formula; symmetry; theory; remark; highest-frequency Γ mode without LO–TO splitting [cm^-1]
MoWS2Se2; Pm; SevenNet-l3i5+D3(BJ) (machine-learned potential); without LO-TO splitting; 411